Calculated properties

At the LAK ΔSCF on r2SCAN geometries level, a Ga atom (neighbours O at 1.83, 1.85 and 1.92 Å; H at 1.61 Å; nearest metal In at 2.90 Å; 1.61 Å from the defect) at interstitial H (charge -1; as H on metal; nearest metals Ga at 1.6 Å, In at 2.2 Å, Zn at 3.5 Å, Zn at 3.8 Å and In at 4.0 Å) in low-density amorphous InGaZnO4 (4.75 g/cm³) (remark: not checked against measurements; a learned potential made the glass; usually not the lowest form at this charge; without the cell's charged background, about 0.2 eV higher per unit of positive charge) shows a core-level Ga 2p binding-energy shift (relative to its element's mean in the defect-free film) of -0.01 eV.